Simulation summary

hexagonal La$_2$O$_3$, Ge substituting for La neighboring Ge substituting for La ($\mathrm{Ge_{La}}$–$\mathrm{Ge_{La}}$), charge 0, atom: O with 2 Ge at 1.82 to 2.07 Å and 2 La at 2.63 Å, 1.8 Å from the defect by r²SCAN ΔSCF (remark: such values missed their lab check) => ΔE$_B$(O 1s) relative to the same site in the perfect lattice 1.29 eV, O 1s XPS chemical shift vs. the mean of all oxygen sites in the defect-free crystal 1.42 eV, O 1s initial-state CLS vs. the equivalent site in defect-free bulk 1.13 eV, final-state relaxation contribution to the O 1s BE shift from the perfect-lattice value at the same site 0.16 eV